First-principles data

GaIn2Y8 [#12] was studied in DFT-r2SCAN, where its average Bader volume of Y equals 23.4 Å3, its average Bader volume of In equals 44.6 Å3 and its average Bader volume of Ga equals 41.6 Å3.
Within DFT-r2SCAN, LaNiSb2 [P4/nmm] is found to have an average Bader volume of La of 22.7 Å3, an average Bader volume of Ni of 14.7 Å3 and an average Bader volume of Sb of 30.6 Å3.
C14H11ClN2OS [#2] was studied in r2SCAN+rVV10, where its average Bader volume of C equals 10.0 Å3, its average Bader volume of H equals 5.7 Å3, its average Bader volume of O equals 18.7 Å3, its average Bader volume of N equals 13.2 Å3, its average Bader volume of S equals 27.5 Å3 and its average Bader volume of Cl equals 31.6 Å3.
Within r2SCAN+U, TiNaCs2F6 [#12] is found to have an average Bader volume of Cs of 32.3 Å3, an average Bader volume of Na of 8.2 Å3, an average Bader volume of Ti of 7.9 Å3 and an average Bader volume of F of 15.3 Å3.
C20H13N3OS [#2] was studied in r2SCAN+rVV10, where its average Bader volume of C equals 10.4 Å3, its average Bader volume of H equals 6.2 Å3, its average Bader volume of O equals 14.0 Å3, its average Bader volume of N equals 16.1 Å3 and its average Bader volume of S equals 19.4 Å3.
C13H18N2O5 [#2] was studied in r2SCAN+rVV10, where its average Bader volume of C equals 8.0 Å3, its average Bader volume of H equals 5.3 Å3, its average Bader volume of O equals 17.0 Å3 and its average Bader volume of N equals 15.4 Å3.
SnSc2YB [#123] was studied in DFT-r2SCAN, where its average Bader volume of Y equals 16.3 Å3, its average Bader volume of Sc equals 12.9 Å3, its average Bader volume of Sn equals 45.0 Å3 and its average Bader volume of B equals 22.3 Å3.
Ba2(BO3)I [P-3m1] was studied in DFT-r2SCAN, where its average Bader volume of Ba equals 25.2 Å3, its average Bader volume of B equals 1.7 Å3, its average Bader volume of O equals 15.9 Å3 and its average Bader volume of I equals 53.7 Å3.
AcRbTe2O8 [#12] was studied in DFT-r2SCAN, where its average Bader volume of Rb equals 25.2 Å3, its average Bader volume of Ac equals 21.6 Å3, its average Bader volume of Te equals 9.2 Å3 and its average Bader volume of O equals 15.5 Å3.
SnRhSb [#14] was studied in DFT-r2SCAN, where its average Bader volume of Rh equals 19.4 Å3, its average Bader volume of Sn equals 21.4 Å3 and its average Bader volume of Sb equals 24.3 Å3.
Na2Ru(NO)(NO2)4(OH)·2H2O [#12] was studied in DFT-r2SCAN, where its average Bader volume of Na equals 8.6 Å3, its average Bader volume of Ru equals 11.8 Å3, its average Bader volume of N equals 8.7 Å3, its average Bader volume of H equals 2.4 Å3 and its average Bader volume of O equals 16.8 Å3.
NpLa2Cs3Te6 [#12] was studied in r2SCAN+rVV10, where its average Bader volume of Cs equals 41.0 Å3, its average Bader volume of La equals 24.0 Å3, its average Bader volume of Np equals 24.5 Å3 and its average Bader volume of Te equals 51.8 Å3.
Within DFT-r2SCAN, Ba3Cu17AgP6 [C2/m] is found to have an average Bader volume of Ba of 26.0 Å3, an average Bader volume of Cu of 12.4 Å3, an average Bader volume of Ag of 17.8 Å3 and an average Bader volume of P of 22.1 Å3.
ZnIn8Sn2 [C2/m] was studied in DFT-r2SCAN, where its average Bader volume of Zn equals 19.6 Å3, its average Bader volume of In equals 25.8 Å3 and its average Bader volume of Sn equals 28.6 Å3.
HgCu2GeTe3S [#8] was studied in r2SCAN+rVV10, where its average Bader volume of Cu equals 16.1 Å3, its average Bader volume of Hg equals 27.4 Å3, its average Bader volume of Ge equals 19.2 Å3, its average Bader volume of Te equals 34.4 Å3 and its average Bader volume of S equals 24.8 Å3.
Within DFT-r2SCAN, CuPt4Ca2As3 [#115] is found to have an average Bader volume of Ca of 13.6 Å3, an average Bader volume of Pt of 22.9 Å3, an average Bader volume of Cu of 13.5 Å3 and an average Bader volume of As of 18.0 Å3.
ZrAg2BaF8 [#10] was studied in DFT-r2SCAN, where its average Bader volume of Ag equals 20.6 Å3, its average Bader volume of Ba equals 24.4 Å3, its average Bader volume of Zr equals 9.9 Å3 and its average Bader volume of F equals 14.7 Å3.
Within DFT-r2SCAN, MoPd2Ag [P4/mmm] is found to have an average Bader volume of Mo of 13.8 Å3, an average Bader volume of Pd of 16.1 Å3 and an average Bader volume of Ag of 16.0 Å3.
Within DFT-r2SCAN, LuAsSe [#62] is found to have an average Bader volume of Lu of 14.1 Å3, an average Bader volume of As of 22.5 Å3 and an average Bader volume of Se of 27.1 Å3.
Within DFT-r2SCAN, Co12La2As7 [#174] is found to have an average Bader volume of La of 19.1 Å3, an average Bader volume of Co of 11.7 Å3 and an average Bader volume of As of 16.6 Å3.
SiH4Se [Amm2] was studied in r2SCAN+rVV10, where its average Bader volume of Si equals 7.4 Å3, its average Bader volume of H equals 11.5 Å3 and its average Bader volume of Se equals 39.1 Å3.
PaBe2K3O6 [#164] was studied in DFT-r2SCAN, where its average Bader volume of K equals 20.6 Å3, its average Bader volume of Be equals 1.7 Å3, its average Bader volume of Pa equals 15.5 Å3 and its average Bader volume of O equals 18.2 Å3.
Cs2GeSiTe4 [#70] was studied in r2SCAN+rVV10, where its average Bader volume of Cs equals 43.1 Å3, its average Bader volume of Ge equals 24.4 Å3, its average Bader volume of Si equals 16.0 Å3 and its average Bader volume of Te equals 50.8 Å3.
A15 NiV3 was studied in DFT-r2SCAN, where its average Bader volume of V equals 11.4 Å3 and its average Bader volume of Ni equals 15.8 Å3.